DFT results

HSE06 run on trigonal lead mercury neptunium chloride (PbHgNpCl₆) (space group #163) finished: calculated minimum direct band gap = 1.44 eV
HSE06 run on monoclinic strontium bismuth oxide (SrBi₂O₄) (space group #12) finished: calculated minimum direct band gap = 3.84 eV, calculated E_gap with SO coupling = 3.58 eV, calculated minimum direct band gap with spin-orbit coupling = 3.68 eV